Computed values

Compound	Case	Theory	Remark	⁷¹Ga quadrupolar coupling constant C_Q [MHz]
amorphous InGaZnO4 with a low mass density of 5.53 g cm⁻³	Ga atom (bonded to 4 O; 2.79 Å from the defect) at interstitial H (charge -1; as H on metal; nearest metals Zn at 1.8 Å, In at 1.9 Å, Zn at 2.5 Å, Ga at 2.8 Å and In at 3.1 Å)	HSE06 on r2SCAN geometries	such values missed their lab check; a learned potential made the glass; usually not the lowest form at this charge	-15.0